Compound  System  Functional  Remark  Mean ICOHP of the intact back bonds to Ru before the modification (surface Ru bonded to 1 H of the added atoms) [eV]  Mean ICOHP of the intact back bonds to Ru after the modification (surface Ru bonded to 1 H of the added atoms) [eV]
initially bare Ru(10-10), after adsorbing 6.5 H per nm²  0.92 nm² cell  r2SCAN+rVV10  from a provisional projection; its electronic state is in doubt; r2SCAN+rVV10's magnetism here may be an artefact  -1.64  -1.55